Calculated properties

Within HISS, an O-vacancy complex with 2 N in place of 2 neighboring O, near the interface between amorphous Al2O3 and the amorphous InGaZnO4 beneath it (0.6 Å deep in a-Al2O3, measured from interface 1) (remark: one site in one model; a lower structure may be missing; involves a charge at which two N have bonded as N2 or its anion; includes a wider rearrangement of the stack; an unsure charge correction; not checked against measurements) is found to have a passivation reaction energy (negative if exothermic) exchanging atoms with N2 molecules and O2 molecules, Fermi level at mid-gap of amorphous InGaZnO4 of 4.11 eV. an O-vacancy complex with 2 N in place of 2 neighboring O, near the interface between amorphous Al2O3 and the amorphous SiO2 beneath it (1.2 Å deep in a-Al2O3, measured from interface 1) was studied in HSE06 (remark: one site in one model; a nearby site is lower; a lower state of another sort isn't counted; includes a wider rearrangement of the stack; a lower structure may be missing; not checked against measurements), where its passivation reaction energy (negative if exothermic) exchanging atoms with N2 molecules and O2 molecules, Fermi level at mid-gap of amorphous Al2O3 equals 6.47 eV.